Y₃Co₄B₄C₃ (No. 139) by r2SCAN meta-GGA -> bulk modulus 172 GPa
La₂Ru (No. 12) by r2SCAN+rVV10 -> mean Bader basin volume (La) 31.7 Å³, mean Bader basin volume (Ru) 26.8 Å³